Computed values

Compound	Case	Functional	Remark	Isotropic part of the ⁶⁷Zn hyperfine interaction [MHz]	Principal ⁶⁷Zn HFCC (smallest in magnitude) [MHz]	⁶⁷Zn hyperfine principal value (intermediate in magnitude) [MHz]	Principal ⁶⁷Zn HFCC (largest in magnitude) [MHz]
a-GaZnO (Ga:Zn = 2:1)	Zn atom (neighbours O at 1.92, 1.92 and 2.00 Å; nearest metal Ga at 2.62 Å; 4.79 Å from the defect) at an O vacancy holding one H (charge 0; as H on metal; the missing O was bonded to 2 Ga and 1 Zn; nearest metals Zn at 1.8 Å, Ga at 1.8 Å, Ga at 2.4 Å, Ga at 3.0 Å and Ga at 3.3 Å)	LAK on r2SCAN geometries	not checked against measurements; a learned potential made the glass; the isotropic part lacks core polarization; this form is never the stable one in HSE06	115	104	105	137
amorphous Ga-Zn oxide (Ga:Zn = 1:5)	Zn atom (neighbours O at 1.97, 1.97 and 2.27 Å; nearest metal Zn at 2.62 Å; 1.92 Å from the defect) with the most spin in its sphere at an O vacancy holding one H (charge 0; as H on metal; the missing O was bonded to 4 Zn; nearest metals Zn at 1.9 Å, Zn at 1.9 Å, Zn at 1.9 Å, Zn at 2.7 Å and Zn at 2.9 Å)	HSE06 on r2SCAN geometries	not checked against measurements; a learned potential made the glass; it may ionize in a larger cell; the isotropic part lacks core polarization; this form is never the stable one in HSE06	395	382	386	415
a-In–Ga–Zn–O with cation ratio In:Ga:Zn = 5:1:6	Zn atom (neighbours O at 1.90, 2.01, 2.02 and 2.05 Å; H at 1.71 Å; nearest metal Zn at 2.88 Å; 1.71 Å from the defect) at an O vacancy holding two H (charge +1; as two H on metals; the missing O was bonded to 2 In and 1 Ga; nearest metals Ga at 1.7 Å, In at 2.1 Å, Zn at 3.1 Å, In at 3.3 Å and Zn at 3.3 Å)	DFT (r2SCAN)	a learned potential made the glass; the structure isn't a minimum in HSE06; the isotropic part lacks core polarization; this form is never the stable one in HSE06	-66.7	-44.5	-67.2	-88.3
a-GaZnO (Ga:Zn = 1:2)	Zn atom (neighbours O at 1.91, 1.98, 2.00 and 2.04 Å; nearest metal Zn at 2.73 Å; 3.41 Å from the defect) at interstitial H (charge 0; as H on metal; nearest metals Zn at 1.7 Å, Ga at 1.9 Å, Ga at 2.7 Å, Zn at 2.9 Å and Ga at 2.9 Å)	DFT (r2SCAN)	a learned potential made the glass; the structure isn't a minimum in HSE06; the isotropic part lacks core polarization; this form is never the stable one in HSE06	-6.4	-5.3	-6.6	-7.4